Task: estimate the RPBE//r²SCAN+rVV10 result for the reaction C8H20NSi* → CH2* + C7H18NSi* at a full inhibitor layer of butyl(dimethylamino)dimethylsilane (bound by SiMe2(nBu)(NMe2) → SiC8H20N* + ½ H2; 1.3 per nm²) on bare Cu(111) (1.48 nm² cell) (remark: r2SCAN+rVV10 missed its lab check on layers' densities and losses; other bonds change too; the products may lie far above their lowest places).
Answer: ΔE$_{rxn}$ to the adsorbed products 1.20 eV

Q: What does HSE06-D3(BJ)//r²SCAN+rVV10 give for the reaction F* + HfCl4 → Cl* + HfFCl3 at a full inhibitor layer of aniline (bound by aniline → aniline*; 3.3 per nm²) on amorphous HfO$_{2}$ with a surface F density of 6.7 nm⁻² (cell footprint 1.19 nm²) (remark: not checked against measurements; one patch of a glass that a learned potential made; the slab has a lower form)?
A: The E(adsorbed products) − E(separated reactants) is -0.73 eV and the ΔE$_{rxn}$ (separated reactants → separated products) is -0.06 eV.

Q: What does r²SCAN+rVV10 give for the reaction [C4H6O2]H* + RuO4 → [C4H6O2]ORuO2(OH)* at a full inhibitor layer of butanoic acid (bound by nPrCOOH → C4H7O2* + ½ H2; 6.3 per nm²), less one molecule per cell, on clean Ru(0001) surface (cell footprint 1.57 nm²) (remark: not checked against measurements)?
A: The E(adsorbed products) − E(separated reactants) is -1.25 eV.

Q: What does RPBE//r²SCAN+rVV10 give for the reaction RuCpEt(CO)2 → RuC9H10O2* (in which its C bonds to the surface's N; RuCpEt(CO)2 = dicarbonyl(cyclopentadienyl)(ethyl)ruthenium) on bare TiN(100) (1.16 nm² cell) (remark: not checked against measurements)?
A: The E(adsorbed products) − E(separated reactants) is 1.14 eV.

Task: estimate the optB88-vdW//r²SCAN+rVV10 result for the reaction [C7H5O2]* + Ru(tmm)(CO)3 → [C7H5O2]Ru(tmm)(CO)2* + CO (Ru(tmm)(CO)3 = tricarbonyl(trimethylenemethane)ruthenium) at a full inhibitor layer of benzoic acid (bound by PhCOOH + OH* → C7H5O2* + H2O; 3.4 per nm²), less one molecule per cell, on non-crystalline SiO$_{2}$ with 4.1 surface OH groups per square nanometer (cell footprint 1.45 nm²) (remark: not checked against measurements; one patch of a glass that a learned potential made; the slab has a lower form).
Answer: E(adsorbed products) − E(separated reactants) 0.22 eV and ΔE$_{rxn}$ (separated reactants → separated products) 0.40 eV

Task: estimate the optB88-vdW//r²SCAN+rVV10 result for the reaction Mo(NMe2)4 → C8H23MoN4* + H* (by C-H scission; Mo(NMe2)4 = tetrakis(dimethylamido)molybdenum) at a full inhibitor layer of aniline (bound by aniline → C6H6N* + ½ H2; 2.7 per nm²), less one molecule per cell, on bare W(110) (1.48 nm² cell) (remark: not checked against measurements).
Answer: E(adsorbed products) − E(separated reactants) -1.50 eV